Computed values

According to vdW-DF-C09, Ba3SSe2 (space group Immm) (+1.5% shear strain between [001] and [100]) has a directional harmonic mean hole mass ⟨1/mh*⟩⁻¹ of 0.479 m₀.